ordered In0.5Ga0.5S0.5Se0.5 [C2/m] by evGW0@PBEsol => theoretical VBM–CBM gap 1.96 eV
Sr2PI [P-3m1], on the lattice of Ba2PI by vdW-DF-cx => theoretical VBM–CBM gap 1.52 eV
Na4SrAs2 [R-3m] by PBEsol+D3(BJ) => theoretical VBM–CBM gap 0.43 eV
CuAgHf2 [P4mm] by r2SCAN+SOC => theoretical VBM–CBM gap 0.00 eV
ordered Sr0.75Ca0.25O [Pm-3m], -0.5% uniaxial strain along [001] by WC => theoretical VBM–CBM gap 3.20 eV
BiCuSrF [P4/nmm] by hybrid DFT (HSE06) => theoretical VBM–CBM gap 0.00 eV
ordered CdS0.25Te0.75 [C2/m] by DFT-PBEsol => theoretical VBM–CBM gap 0.00 eV
CoSi2N2S2 [C2/m], at 2 GPa by PBEsol+SOC (remark: doubtful: the gap is so narrow that the bands may be crossed or inverted) => theoretical VBM–CBM gap 0.13 eV
ordered Ta0.5Nb0.5P [Pmm2], +1.5% biaxial strain in the (010) plane by DFT (r2SCAN) => theoretical VBM–CBM gap 0.00 eV
ordered Si0.5Ge0.5 [Imm2], -2.4% biaxial strain in the (001) plane by evGW0@r2SCAN => theoretical VBM–CBM gap 0.38 eV [experiment: Si0.5Ge0.5 (alloy, amorphous): optical gap 1.43 eV (film, hydrogenated a-Si,Ge:H, about 50 at.% Ge, magnetron sputtered, Tauc plot)]
InSiTe3 [P-31m] by HSE03 => theoretical VBM–CBM gap 0.89 eV
AgNCO [P2_1/m], +2% biaxial strain in the (001) plane by HSE06+D3 => theoretical VBM–CBM gap 4.46 eV